DFT results

Compound & Space group & Theory & Computed smallest direct gap [eV] \\
\hline
In5BN6 & P31m, #157 & DFT (LDA) & 0.231 \\